Computed values

We ran PBEsol ΔSCF on r2SCAN+rVV10 geometries on a surface Si atom (bonded to 2 Si and Ge, and to Cl of the adsorbate; 3.4 Å below the adsorbate-free surface's top heavy atom) beside reacted Cl2 (split into 2 × Cl (on Si)) on (100)-oriented Si<sub>0.5</sub>Ge<sub>0.5</sub> in the 2×1 dimer reconstruction with one chemisorbed Cl at every dimer atom (coverage 0.82 × 10¹⁴ cm⁻²) (remark: one random arrangement of the alloy; other products may be lower) and found that its Si 2p3/2 binding energy (referenced to the vacuum level of the adsorbate-free surface, calibrated to one measured line) is 106.10 eV and its E<sub>B</sub>(Si 2p3/2) − E<sub>B</sub>(substrate Si 2p3/2) is 0.73 eV.
We ran ωB97M-V/SMD//B3LYP-D4 with no outer waters on [Ta(C<sub>6</sub>H<sub>6</sub>NO<sub>6</sub>)(OH)<sub>2</sub>(H<sub>2</sub>O)] in aqueous solution (pentagonal bipyramidal, singlet, ligand bound by 1 amine N and 3 carboxyl O; ligand, in any protonation state: nitrilotriacetate) and found that its q<sub>IAO</sub>(Ta) is 1.98 e, its intrinsic atomic orbital charge on the nitrilotriacetate ligand is -1.54 e, its mean IAO partial charge on the OH ligands is -0.34 e, its total IAO partial charge of the H₂O ligand is 0.25 e and its IAO partial charge of the most positively charged hydrogen atom is 0.452 e.
We ran r2SCAN+rVV10 on 4H-SiC(0001) with one H on each top Si atom, after adsorbing 6.1 HF per nm² (0.98 nm² supercell) (remark: a rebuilt layer, which a real surface needn't reach; from a provisional projection; on the hexagonally stacked one of this polytype's two terraces) and found that its mean pre-modification ICOHP of the unbroken back bonds to Si for a lifted surface C atom that binds 1 added H is -7.02 eV and its mean post-modification ICOHP of the unbroken back bonds to silicon for a lifted surface carbon atom bonded to 1 of the added hydrogen atoms is -7.04 eV.
When the reaction Ga(C2H5)3(g) + NH2* → NH(Ga(C2H5)2)* + C2H6(g) (exchange with a surface group; the two bonds swap partners) at a surface In atom on otherwise clean InN(10-10) (a neighbouring N bears H, 1.61 nm² cell) is calculated with r2SCAN+rVV10 (remark: the surface rearranged as it relaxed), the ZPE correction to the adsorption energy of the unreacted adsorbed state is 0.03 eV.
When a Zn atom (bonded to 4 O at 1.90 to 2.05 Å; 3.6 Å from the defect's centre; 1.2 Å into the amorphous HfO2 from the interface) at an O vacancy (charge 0; 2.4 Å into the amorphous InGaZnO4 from the interface) in a stack of all-amorphous HfO<sub>2</sub>-on-InGaZnO<sub>4</sub> stack is calculated with PBEsol ΔSCF on HSE06 geometries (remark: atoms' shifts narrowly missed their lab check; one small model of the interface; includes a wider rearrangement of the stack; atoms move off their sites), the Zn 2p chemical shift relative to the same atom in the absence of the defect is 0.17 eV, the initial-state Zn 2p binding energy shift relative to the same atom in the defect-free structure is 0.35 eV and the final-state component of the Zn 2p CLS vs. the same atom in the defect-free cell is -0.18 eV.
When a Ga atom (bonded to 4 O; 3.84 Å from the defect) at an O vacancy (charge +2; the missing O was bonded to 1 In, 1 Ga and 2 Zn; nearest metals In at 2.2 Å, Zn at 2.3 Å, Ga at 2.5 Å, Zn at 2.6 Å and In at 3.6 Å) in amorphous In-Ga-Zn-O (In:Ga:Zn = 3:2:1) is calculated with LAK on r2SCAN geometries (remark: such values missed their lab check; a learned potential made the glass; includes a lasting rearrangement of the glass), the NQCC C_Q for Ga-71 is 16.8 MHz.
We ran DFT (r2SCAN) on a Zn atom (bonded to 4 O; 2.43 Å from the defect) at an O vacancy (charge 0; the missing O was bonded to 4 Zn; nearest metals Zn at 1.5 Å, Zn at 1.5 Å, Zn at 1.9 Å, Zn at 2.4 Å and Zn at 3.4 Å) in amorphous Ga-Zn oxide (Ga:Zn = 1:5) (remark: not checked against measurements; a learned potential made the glass; with the core hole its sign may differ) and found that its initial-state Zn 1s core-level binding energy shift relative to the Zn average in the defect-free film is 0.32 eV and its initial-state ΔBE(Zn 1s) vs. the same atom without the defect is 0.34 eV.
When a random O atom in amorphous indium-gallium oxide (1:1 In:Ga) (defect-free) is calculated with r2SCAN with a full core hole (remark: such values missed their lab check; a learned potential made the glass), the ⟨E<sub>onset</sub>⟩ of the O K edge (mean of 64 sites, σ<sub>abs</sub> = 0.25 Mb, broadening 1 eV, aligned to exp. ZnO peak) is 532.10 eV, the lowest O K-edge XAS onset energy among 64 sites (at a cross section of 0.25 Mb, broadened by 1 eV, aligned to the experimental ZnO peak) is 530.98 eV, the O K-edge onset (σ = 0.25 Mb, 1 eV broadening, calibrated to expt. ZnO peak, max. of 64 sites) is 533.13 eV, the site-to-site variation in the oxygen K-edge onset (1σ, 64 sites) is 0.47 eV, the mean O K-edge leading-edge position at 0.25 Mb for the 15 sites with 2 In and 1 Ga in the first coordination shell (1 eV broadening, calibrated to the experimental ZnO peak position) is 531.85 eV and the mean O K-edge leading-edge position at 0.25 Mb for the 12 sites with 2 In and 2 Ga in the first coordination shell (1 eV broadening, calibrated to the experimental ZnO peak position) is 532.36 eV.
We ran PBEsol + non-self-consistent spin-orbit coupling on rescaled r2SCAN geometries on an unsupported 0.42-nm-thick nanosheet with (11-20) faces, made of Pd<sub>2</sub>Al<sub>3</sub> [P-3m1, no. 164] (2-monolayer film, J ∥ [1-100], 300 K) (remark: not checked against measurements) and found that its conductance per unit width in the ballistic limit (Fermi energy shifted by -0.2 eV) is 4.97 G₀/nm, its conductance per unit width in the ballistic limit (Fermi energy shifted by -0.1 eV) is 5.43 G₀/nm, its conductance per unit width in the ballistic limit (Fermi energy shifted by +0.1 eV) is 4.57 G₀/nm and its conductance per unit width in the ballistic limit (Fermi energy shifted by +0.2 eV) is 4.03 G₀/nm.
When acetylacetone (enol) adsorbed on bare monoclinic ZrO2(001) (coverage 0.93 per nm², reacted: split into C5H7O2 (on Zr) and H (on O), 1 O-H bond opened) is calculated with r2SCAN+rVV10 (remark: the surface is metastable, as it has a lower form; other products may be lower), the reaction energy for chemisorption from the gas, with reaction at the surface (negative = exothermic) is -3.92 eV.
We ran DFT (r2SCAN) on a freestanding [110]-oriented nanowire, 1.02 nm in diameter, of TaN [Fm-3m, no. 225] (wire stoichiometry Ta<sub>12</sub>N<sub>12</sub>, 24-atom 1D unit cell, alternative spin state, summed moment 0.01 μB/cell, max. local moment 0.43 μB) (remark: magnetic here, unlike the bulk, perhaps spuriously) and found that its relative energy per cell of 24 atoms (reference spin state: largest moment 0.43 μB, sum of moments 0.75 μB) is -0.004 eV.
We ran r2SCAN+rVV10//rev-vdW-DF2 on the SiH<sub>3</sub>N(CH<sub>3</sub>)<sub>2</sub>* → N(CH<sub>3</sub>)<sub>2</sub>* + SiH<sub>3</sub>* step on a mixed Co/Si-terminated CoSi(100) slab carrying 3.4 co-adsorbed CH<sub>2</sub>CHCH<sub>2</sub> per nm² (supercell area of 1.17 nm²) (remark: the same calculation in rev-vdW-DF2 missed its lab check on clean surfaces' barriers; the layer rearranges into a higher form than its reference, and a lower one may exist; only an estimate, as no saddle converged; the slab's lower magnetic state isn't used) and found that its apparent activation energy relative to the gas-phase reactant is 0.41 eV and its change in apparent activation energy relative to the clean surface, both measured from the gas phase is 1.64 eV.
When polar orthorhombic (Pca21) Hf0.5Zr0.5O2 with La on 3.12% of the cation sites and H on 1.56% of the anion sites (stress-free, one quasi-random Zr16Hf15LaO63H cell, uniform polarization reversal with oxygen crossing the cation planes, through Pbcm) is calculated with HSE06 on r2SCAN+rVV10 geometries (remark: not checked against measurements), the polarization switching barrier is 175.9 meV per formula unit.
When V-doped 4H-SiC (P6₃mc, 1.3×10²¹ cm⁻³, 2.78% of C sites substituted) (ordered neutral dopant array, h-type site with 4 silicon neighbours, undoped r2SCAN cell, mirror (m) site symmetry, no spin-orbit coupling) is calculated with HSE06 on r2SCAN geometries (remark: not checked against measurements; another form is close in energy, and other methods may prefer it), the total spin moment per impurity is 1 μB, the magnetic moment of the vanadium atom is 0.85 μB and the magnetic moment on the atoms neighboring V is -0.03 μB.
When the gas-phase dissociative ionization e⁻ + MnCp(CO)2(PF3) → Mn(CO)2(PF3)⁺ + Cp + 2 e⁻ is calculated with B2GP-PLYP-D3(BJ)//ωB97X-D3(BJ) (remark: not checked against measurements; the double hybrid and the other functionals disagree), the thermochemical reaction threshold ΔE(0 K) is 13.03 eV.
We ran transition-state theory with Eckart tunneling on PBE0-D3(BJ)//ωB97X-D3(BJ) (ωB97X-V for some structures) on the gas-phase reaction Ru(cymene) + C6H5OH → RuH(OC6H5)(cymene) (second reactant: a molecular model of a phenolic hydroxyl; surface modeled: an oxidised carbon mask, or a resist; cymene: p-cymene) (remark: not checked against measurements; another of the model's groups binds in the highest saddle, which may lie too low; needs a change of spin, so may be far slower; another path, which needs no crossing of spins, may set the rate; overstated, as the saddle lies below the reactants) and found that its log10 of the high-pressure-limit rate constant (cm³ molecule⁻¹ s⁻¹) for the singlet pathway at 100 °C is -9.6, its log10 of the high-pressure-limit rate constant (cm³ molecule⁻¹ s⁻¹) for the singlet pathway at 200 °C is -10.2, its log10 of the high-pressure-limit rate constant (cm³ molecule⁻¹ s⁻¹) for the singlet pathway at 300 °C is -11.4 and its log10 of the high-pressure-limit rate constant (cm³ molecule⁻¹ s⁻¹) for the singlet pathway at 400 °C is -12.2.